Calculated properties

With ωB97M-V//r²SCAN+rVV10, we obtain for the reaction Zr* + 4 F* + Si(CH3)3(OCH3)(g) → ZrF3(OCH3)(g) + SiF(CH3)3(g) at the added Zr atom (originally bonded to 6 F) on β-ZrF₄(100) with one extra ZrF₄ unit (periodic surface cell, 1.54 nm² in area) (remark: r2SCAN+rVV10 missed its lab check on which materials etch) an energy of the overall reaction per atom removed of 1.88 eV.
With HSE06-D3(BJ)//r²SCAN+rVV10, we obtain for the reaction Hf* + 4 F* + 2 CO(g) → Hf vacancy + HfF4(CO)2(g) at a top Hf atom (originally bonded to 6 F) on (100) surface of HfF₄ (periodic surface cell, 1.52 nm² in area) (remark: not checked against measurements) an energy of the overall reaction per atom removed of 2.68 eV.
Calculations on the reaction Zn* + 2 F* + 2 CO(g) → Zn vacancy + ZnF2(CO)2(g) at a top Zn atom (originally bonded to 5 F) on ZnF2(110) (1.65 nm² cell) with rev-vdW-DF2//r²SCAN+rVV10 (remark: not checked against measurements) yield an energy of the overall reaction per atom removed of 2.71 eV.
With HSE06-D3(BJ)//r²SCAN+rVV10, we obtain for the etch reaction CuCl2(s) + CH3OH(g) → CuCl(OCH3)(g) + HCl(g) of crystalline CuCl₂ (C2/m) (remark: only r2SCAN+rVV10 has a lab check's verdict) an energy of the overall reaction per atom removed of 2.77 eV.
Calculations on the reaction Hf* + 4 F* + 4 Al(CH3)3(g) → Hf vacancy + Hf(CH3)4(g) + 4 AlF(CH3)2(g) at a top Hf atom (originally bonded to 5 F and 1 O) on amorphous HfO2 with 6.7 F per nm² (1.19 nm² cell) with HSE06-D3(BJ)//r²SCAN+rVV10 (remark: r2SCAN+rVV10 missed its lab check on which materials etch; one patch of a glass that a learned potential made; the surface is metastable, as it has a lower form) yield an energy of the overall reaction per atom removed of 5.17 eV.
Calculations on the reaction In* + 3 HCOOH(g) → In vacancy holding 3 H + In(HCOO)3(g) at a top In atom (originally bonded to 5 O) on bare bixbyite In2O3(111) (1.78 nm² cell) with r²SCAN+rVV10 (remark: this method missed its lab check on which materials etch; the last uptake includes an O atom's return to its site) yield an energy of the overall reaction per atom removed of -0.96 eV.
Calculations on the reaction Al* + 3 F* + 3 SiBr4(g) → Al vacancy + AlBr3(g) + 3 SiFBr3(g) at a top Al atom (originally bonded to 4 F and 2 O) on amorphous AlOF (in a rebuilt form of the surface, 1.39 nm² cell) with r²SCAN+rVV10 (remark: this method missed its lab check on which materials etch; one site of one small amorphous model) yield an energy of the overall reaction per atom removed of 4.61 eV.
With r²SCAN+rVV10, we obtain for the reaction Ni* + 2 Cl* + 2 H2(g) → Ni vacancy + NiH2(g) + 2 HCl(g) at a top Ni atom (originally bonded to 5 Cl) on (101̄4) surface of NiCl₂ (periodic surface cell, 1.44 nm² in area) (remark: this method missed its lab check on which materials etch; another spin state is close in energy) an energy of the overall reaction per atom removed of 6.51 eV.
Calculations on the reaction Hf* + 4 F* + SiI4(g) → HfF3I(g) + SiFI3(g) at the added Hf atom (originally bonded to 6 F) on HfF₄(100) with an extra HfF₄ formula unit (periodic surface cell, 1.52 nm² in area) with ωB97M-V//r²SCAN+rVV10 (remark: r2SCAN+rVV10 missed its lab check on which materials etch) yield an energy of the overall reaction per atom removed of 1.91 eV.
Calculations on the etch reaction Cu(s) + 2 HCl(g) + 2 NH3(g) → CuCl2(NH3)2(g) + H2(g) of bulk-phase Cu (Fm-3m) with r²SCAN+rVV10 yield an energy of the overall reaction per atom removed of -0.89 eV.
Calculations on the reaction Al* + 3 F* + 2 HI(g) → Al vacancy + AlFI2(g) + 2 HF(g) at a top Al atom (originally bonded to 3 F and 3 O) on fluorinated α-Al2O3(0001), with 10.2 F per nm² (in a rebuilt form of the surface, 1.37 nm² cell) with r²SCAN+rVV10 (remark: this method missed its lab check on which materials etch; the starting site has a lower form; the surface has many rebuilt forms, and lower ones may exist) yield an energy of the overall reaction per atom removed of 5.37 eV.
With HSE06-D3(BJ)//r²SCAN+rVV10, we obtain for the reaction Ca* + 2 F* + 2 Hacac(g) → Ca vacancy + Ca(acac)2(g) + 2 HF(g) at a top Ca atom (originally bonded to 7 F) on (111) surface of CaF₂ (periodic surface cell, 1.52 nm² in area) (remark: r2SCAN+rVV10 missed its lab check on which materials etch) an energy of the overall reaction per atom removed of 5.19 eV.
With rev-vdW-DF2//r²SCAN+rVV10, we obtain for the reaction Mg* + 2 Cl* + H2(g) → Mg vacancy + MgHCl(g) + HCl(g) at a top Mg atom (originally bonded to 5 Cl) on (101̄4) surface of MgCl₂ (periodic surface cell, 1.56 nm² in area) (remark: r2SCAN+rVV10 missed its lab check on which materials etch) an energy of the overall reaction per atom removed of 4.81 eV.
With rev-vdW-DF2//r²SCAN+rVV10, we obtain for the reaction Ga* + 3 F* + CH4(g) → Ga vacancy + GaF2(CH3)(g) + HF(g) at a top Ga atom (originally bonded to 5 F) on GaF₃ in amorphous form (periodic surface cell, 1.39 nm² in area) (remark: r2SCAN+rVV10 missed its lab check on which materials etch; one site of one small amorphous model) an energy of the overall reaction per atom removed of 2.92 eV.
With HSE06-D3(BJ)//r²SCAN+rVV10, we obtain for the etch reaction AlF3(s) + NH3(g) → AlF3(NH3)(g) of crystalline AlF₃ (R-3c) (remark: only r2SCAN+rVV10 has a lab check's verdict) an energy of the overall reaction per atom removed of 1.32 eV.
With r²SCAN+rVV10, we obtain for the reaction Co* + 2 HCl(g) + 2 CO(g) → CoCl2(CO)2(g) + H2(g) at the added Co atom (originally bonded to 3 Co) on Co(0001) surface with an adatom (periodic surface cell, 1.31 nm² in area) (remark: not checked against measurements; another spin state is close in energy) an energy of the overall reaction per atom removed of -1.90 eV.